DFT results

formula, system, method, remark, quadrupole coupling C_Q of ¹¹⁵In [MHz]
amorphous form of InGaZnO4, "In atom (bonded to 5 O; 3.61 Å from the defect) at interstitial H (charge +1; as a hydroxyl; nearest metals Zn at 2.2 Å, In at 2.6 Å, Ga at 2.7 Å, In at 2.8 Å and Ga at 2.9 Å)", HSE06 on r2SCAN geometries, "such values missed their lab check, which had only other elements; a learned potential made the glass", -168